First-principles data

With rev-vdW-DF2, we obtain for the transition state for diffusion of N into the Mo(110) surface (1.8 N atoms/nm², between its most stable site on the surface and that up to 2.15 Å deep) a vibrational wavenumber of N in the frozen host (lower of two modes normal to the path) of 561 cm-1 and a frequency ν of the stiffer of the two N vibrations perpendicular to the diffusion path, host held fixed of 592 cm-1.